- Ca2RhIrSn4 [Amm2]: r²SCAN density of states at the Fermi level 0.34 per eV per atom
- Na2AcOsO6 [P21/c]: r²SCAN density of states at the Fermi level 0.32 per eV per atom